compound & symmetry & system & functional & remark & result \\
\hline
Rb₂Au₃Tl & Pmma & r2SCAN structure, axes a < b < c & PBEsol & - & product ρλ of resistivity and mean free path (constant mean free path, along a) 60.3 ×10⁻¹⁶ Ω m²; product ρλ of resistivity and mean free path (constant mean free path, along b) 115 ×10⁻¹⁶ Ω m²; product ρλ of resistivity and mean free path (constant mean free path, along c) 109 ×10⁻¹⁶ Ω m²; product ρλ of resistivity and mean free path (constant mean free path, from the conductivity's mean over directions) 87.2 ×10⁻¹⁶ Ω m² \\
the gas-phase dissociation SiCl2(OtBu)⁺ → SiCl(OtBu) + Cl⁺ & - & - & ωB97M-V//ωB97X-D3(BJ) & not checked against measurements & dissociation energy at 0 K 8.77 eV \\
amorphous SiO₂ surface with 4.1 F atoms per nm² & - & butanethiol adsorbed, 1.45 nm² cell, gas at 10 Pa & transition-state theory on ωB97M-V//r2SCAN+rVV10 & not checked against measurements; one patch of a glass that a learned potential made; the slab has a lower form & log10 of the equilibrium fractional coverage by the intact molecule, ignoring reactions (250 °C) -6.8 \\
a 2-atom Al cluster on Si(111), with one CH3 on each top Si atom & - & lowest form found, unreacted with the surface & r2SCAN+rVV10 & this method missed its lab check & binding energy per atom against isolated adatoms (positive if bound) 0.79 eV; energy to detach one atom as an isolated adatom 1.58 eV; energy per atom relative to the bulk metal 2.72 eV; binding energy per atom against free atoms (positive if bound) 1.02 eV \\
wurtzite AlN containing 66.7 at.% gallium relative to total cations & - & stress-free, one quasi-random Ga32Al16N48 cell, uniform polarization reversal through the layered hexagonal structure & LDA & not checked against measurements & switching barrier 419.3 meV per formula unit; energy of the reversed state relative to the start, with the dopants left in place 0.0 meV per formula unit \\
InP & F4̄3m & in shear on (110) along [1-10], other stresses relaxed & PBEsol & - & true shear stress (at 21% shear strain) 3.66 GPa; true shear stress (at 24.5% shear strain) 4.04 GPa; true shear stress (at 28% shear strain) 4.35 GPa; true shear stress (at 31.5% shear strain) 4.55 GPa; true shear stress (at 35% shear strain) 4.62 GPa; true shear stress (at 38.5% shear strain) 4.59 GPa \\
rocksalt TiN & Fm3̄m & vacancy-assisted diffusion of substitutional Pd on Ti sites, path: the lowest for long-range travel & r²SCAN & a rival form or path lies close; not checked against measurements & migration volume (positive if pressure raises the barrier) 4.8 Å³; slope of the migration barrier with tensile biaxial strain in the (001) plane (minimum over orientations) -171 meV/%; slope of the migration barrier with tensile biaxial strain in the (001) plane (maximum over orientations) -119 meV/%; slope of the migration barrier with tensile strain under uniaxial stress along [100] (minimum over orientations) -72 meV/%; slope of the migration barrier with tensile strain under uniaxial stress along [100] (maximum over orientations) -29 meV/% \\
COH/RhAl(110) with mixed Al/Rh termination & - & - & r2SCAN+rVV10//rev-vdW-DF2 & the same calculation in rev-vdW-DF2 missed its lab check & formation energy (against CH4(g), H2O(g) and H2(g)) 2.03 eV \\
the reaction Ru(CH3C(O)CHC(CH2)O)* → Ru* + CH3C(O)CHC(CH2)O* on Ru(10-15) & - & - & optB88-vdW//rev-vdW-DF2 & the same calculation in rev-vdW-DF2 missed its lab check; no saddle, and the path may rise further & energy of the proposed path's top above the adsorbed reactant 1.06 eV \\
anatase TiO2 with 1 In for Ti and 1 interstitial Li in 8 formula units & - & lowest arrangement found, stress-free, space group Cm, the ideal anatase cell's axes a ≤ b & PBEsol & the same calculation in PBEsol on the r2SCAN+rVV10 structure missed its lab check & optical permittivity along a 6.25; optical permittivity along b 6.21; optical permittivity along c 5.82 \\
the reaction SiH2CH2CHCH2* → CH2CHCH2* + SiH2* on Si-terminated NiSi2(111) & - & - & optB88-vdW//rev-vdW-DF2 & not checked against measurements & reaction energy (each species adsorbed separately) 0.34 eV \\
the gas-phase dissociative ionization e⁻ + RuMe(CO)2 → Ru(CO)2 + CH3⁺ + 2 e⁻ & - & - & B2GP-PLYP-D3(BJ)//ωB97X-D3(BJ) & not checked against measurements & thermochemical threshold energy at 0 K 11.75 eV \\
non-crystalline InGaZnO₄ & - & O atom (bonded to 2 In and 1 Ga; 3.43 Å from the defect) at an O vacancy (charge +2; the missing O was bonded to 3 In and 1 Ga; nearest metals In at 2.2 Å, Ga at 2.2 Å, In at 2.4 Å, In at 2.9 Å and Zn at 3.5 Å) & LAK on r2SCAN geometries & such values missed their lab check; a learned potential made the glass & quadrupole coupling C_Q of ¹⁷O 3.80 MHz \\
surface-bound CHCC on silicon-terminated CoSi₂(111) & - & - & r2SCAN+rVV10//rev-vdW-DF2 & the same calculation in rev-vdW-DF2 missed its lab check & formation energy (against CH4(g) and H2(g)) 5.43 eV \\
(001)-oriented polar orthorhombic HfO₂ (space group Pca2_1) between short-circuited (0001)-oriented ruthenium electrodes & - & 8 cation planes thick, hcp Ru strained to fit the film, abrupt single-domain model, polarization counted from cubic fluorite, at the interface that the polarization points away from & r2SCAN+rVV10 & not checked against measurements; the electrode is strained by up to 6.4% & areal density of contacts from the film's O to the electrode's Ru 12.7 per nm²; shortest length of contacts from the film's O to the electrode's Ru 2.01 Å; mean length of contacts from the film's O to the electrode's Ru 2.13 Å; areal density of contacts from the film's Hf to the electrode's Ru 24.2 per nm²; shortest length of contacts from the film's Hf to the electrode's Ru 3.05 Å; mean length of contacts from the film's Hf to the electrode's Ru 3.49 Å \\
the aqueous cleavage of the Si-O bond of Si(OSiH3)2(CH3)-OSiH3 (a cluster model of a low-k organosilicate) by HF with acetic acid & - & 3 further explicit waters, etchant at 1 mol/L, its parts already together, associative path & PBE0-D3(BJ)/SMD//B3LYP-D4 & this method missed its lab check & Gibbs energy of the reactant complex relative to the separated reactants (25 °C) 30.5 kJ/mol; Gibbs energy of the first transition state relative to the separated reactants (Si-F forms and 2 H transfers, 25 °C) 76.7 kJ/mol; Gibbs energy of the first intermediate relative to the separated reactants (adduct, 25 °C) 69.6 kJ/mol; Gibbs energy of the second transition state relative to the separated reactants (H transfer, 25 °C) 68.5 kJ/mol; Gibbs energy of the second intermediate relative to the separated reactants (adduct, 25 °C) 58.8 kJ/mol; Gibbs energy of the product complex relative to the separated reactants (25 °C) 25.1 kJ/mol \\
RuSi & Pm3̄m & 0.2 at.% excess Ru & PBEsol + dilute-defect thermodynamics & the same calculation in r2SCAN missed its lab check on diffusion in compounds; a lower path may exist & effective activation energy at 300 °C of diffusion by the Ru interstitial, formation plus migration 7.93 eV; effective activation energy at 300 °C of diffusion by the Si interstitial, formation plus migration 7.51 eV \\
C-type Y₂O₃ & - & N atom occupying an O lattice site (NO), charge 0, spin 1/2, about C1 symmetry, nucleus: O with 4 Y at 2.26 to 2.32 Å, 2.94 Å from the atom with the most spin & HSE06 & - & net p spin on the atom (in its PAW sphere) 0.015 electrons \\
a Si vacancy near the interface of SiO2 on Si0.75Ge0.25(001) strained to Si & - & 4.8 Å into the Si0.75Ge0.25 from interface 2, at a site bonded to 1 Ge + 3 Si & HISS & one site in one model; shallow levels aren't counted; a nearby site is lower; a lower state of another sort isn't counted & stable charge with the Fermi level at the VBM of Si0.75Ge0.25 1 e; stable charge with the Fermi level at the CBM of Si0.75Ge0.25 -1 e \\
Σ17 (223) twin boundary in B20 CoSi & - & - & RPBE & not checked against measurements; a lower structure may exist & grain boundary energy 1.340 J/m² \\
monoclinic HfO2 & P21/c & Au on Hf's site, charge -3, atom: Hf with 7 O at 1.96 to 2.37 Å and 1 Au at 2.81 Å, 2.8 Å from the defect & HSE06 ΔSCF on r2SCAN geometries & such values missed their lab check, which had only other elements; the frozen core may make Hf's shifts 10 to 20% too large & core-level Hf 4f binding-energy shift (relative to the perfect crystal) -0.75 eV \\
Zr-site Rh in amorphous Zr₄₁Si₁₁N₄₈ & - & mean over sites & RPBE on r2SCAN geometries & not checked against measurements; a learned potential made the glass; some hops don't start from their lowest state; sites were chosen for an easy hop of the host's atom & barrier to hop into a neighbouring Zr vacancy 1.16 eV \\
Nb & Im-3m & F migration by the interstitial mechanism, path: the lowest for long-range travel & PBEsol & an unconfirmed saddle; this method missed its lab check & migration volume (positive if pressure raises the barrier) 1.7 Å³ \\
ReOF₂⁺ formation from gas-phase ReO₂F₂ (e⁻ + ReO₂F₂ → ReOF₂⁺ + O + 2e⁻) & - & - & r2SCAN-D4//ωB97X-D3(BJ) & not checked against measurements; a ground state's spin is unsure & thermochemical threshold energy at 0 K 15.51 eV \\